Calculated properties

C14H24Si2 in C2/m by r2SCAN+rVV10 → conduction-band effective mass at 3° from the c axis 1.3 m_e, electron effective mass along b 9.6 m_e, m_e* at 3° from the (100) plane normal 12 m_e
C18H14Cl4N2O6 in P-1, No. 2 by r2SCAN+rVV10 → electron mass parallel to the a-axis 20 m_e
Mg3SnTe4 in P2/c, No. 13 by r2SCAN+rVV10 → conduction-band effective mass at 3° from [10−1] 0.18 m_e, electron effective mass along b 0.38 m_e, conduction-band effective mass at 3° from [101] 0.43 m_e
K2WBr2Cl4 in I4/m, No. 87 by r2SCAN+U+rVV10 → in-plane (ab) electron effective mass 1.5 m_e
Mg2SnI6 in C2/m, No. 12 by r2SCAN+rVV10 → effective mass of electrons normal to the (100) plane 0.52 m_e, electron effective mass along b 0.73 m_e, electron effective mass along the c axis 2.0 m_e
Na3TcO5 in P3_121, No. 152 by r2SCAN → in-plane (ab) electron effective mass 7.8 m_e, electron effective mass along the c axis 15 m_e
CaMn3(CO3)4 in R32, No. 155 by r2SCAN+U → in-plane (ab) electron effective mass 1.4 m_e, electron effective mass along the c axis 2.5 m_e
C21H13BF2N2S in P-1, No. 2 by r2SCAN+rVV10 → conduction-band effective mass at 12° from [10−1] 2.7 m_e, conduction-band effective mass at 30° from [111] 5.4 m_e, conduction-band effective mass at 8° to the b direction 8.5 m_e
Cs2KScAs2 in Ibam, No. 72 by r2SCAN+rVV10 → electron effective mass along the c axis 0.31 m_e, electron mass parallel to the a-axis 0.64 m_e, electron effective mass along b 1.1 m_e
Sr2ScO3Cl in P4/nmm, No. 129 by r2SCAN → in-plane (ab) electron effective mass 0.44 m_e, electron effective mass along the c axis 2.4 m_e
NpI4Cl in I4/m by r2SCAN+rVV10 → in-plane (ab) electron effective mass 3.2 m_e, electron effective mass along the c axis 8.0 m_e
ScTaVO6 in P42nm by r2SCAN+U → in-plane (ab) electron effective mass 5.6 m_e, electron effective mass along the c axis 2.8 m_e
K2TeCl4 in I4/mmm, No. 139 by r2SCAN+rVV10 → in-plane (ab) electron effective mass 0.57 m_e, electron effective mass along the c axis 5.3 m_e
RaSc2F8 in C2, No. 5 by r2SCAN → electron effective mass along b 5.8 m_e, electron effective mass along the c axis 12 m_e
CsCaMnCl6 in C2, No. 5 by r2SCAN+U+rVV10 → conduction-band effective mass along the [101] axis 5.8 m_e, electron effective mass along b 10 m_e
CaY2Te4 in Cmcm, No. 63 by r2SCAN+rVV10 → electron mass parallel to the a-axis 0.24 m_e, electron effective mass along b 0.87 m_e, electron effective mass along the c axis 1.4 m_e
Cu3ScTe3 in R-3 by r2SCAN → in-plane (ab) electron effective mass 1.1 m_e, electron effective mass along the c axis 1.1 m_e
C12H32CuF2N4O4 in P-1, No. 2 by r2SCAN+rVV10 → conduction-band effective mass along the [011] axis 17 m_e
RbScSn2F8 in P-1, No. 2 by r2SCAN → m_e* (6° from c*) 0.39 m_e, conduction-band effective mass at 13° from [110] 1.6 m_e, conduction-band effective mass at 17° from [1−10] 1.8 m_e
KZnSF in P6_3mc, No. 186 by r2SCAN → in-plane (ab) electron effective mass 0.23 m_e, electron effective mass along the c axis 0.71 m_e
TlBi(SeO4)2 in R-3, No. 148 by r2SCAN → in-plane (ab) electron effective mass 0.63 m_e, electron effective mass along the c axis 4.4 m_e
VO2(M2) in C2/m, No. 12 by r2SCAN+U → m_e* (21° from c*) 0.63 m_e, electron effective mass along b 1.4 m_e, conduction-band effective mass at 21° from the a axis 2.1 m_e
Na3VOS3 in Pnma, No. 62 by r2SCAN → electron effective mass along b 2.8 m_e, electron mass parallel to the a-axis 4.5 m_e
ZnGa2TeSe3 in P1, No. 1 by r2SCAN+rVV10 → conduction-band effective mass at 9° from [11−1] 0.15 m_e, conduction-band effective mass at 4° from [1−10] 0.18 m_e, m_e* (17° from c*) 0.23 m_e